DFT results

crystal, symmetry, functional, result
MgBe2Te3, Cc, PBEsol, polycrystalline shear wave velocity 2.330 km/s; elastic Debye temperature θ_D 263.1 K
SnSeS4, P2/m, rVV10, K_0 36 GPa